Calculated properties

Neutral antisite Al on the As sublattice (Al_As) in Al₃PAs₂ in No. 119 (30-atom supercell) was studied in r²SCAN, where its average outward breathing displacement of the defect's nearest neighbours equals 0.102 angstrom and its greatest distance moved by any host atom equals 0.143 angstrom.